Computed values

At the r²SCAN level, monoclinic tantalum oxyphosphate in Cc shows a hydrostatic piezoelectric coefficient of 15.3 pC/N, a largest piezoelectric shear coefficient of 66.2 pC/N and a largest coupling of a shear thickness vibration of 31.0 %.

At the r²SCAN level, Li7I6Br in R3 shows a volume of 31.7 Å³/atom.

According to r²SCAN, monoclinic BaReOs3Si4 in Pm has a shear modulus of 74 GPa and a Young's modulus of 195 GPa.

According to phonons alone in r²SCAN, at 300 K, hexagonal KMgB4 in P6/mmm has a mean free path of electrons at 300 K in r2SCAN of 10.1 nm.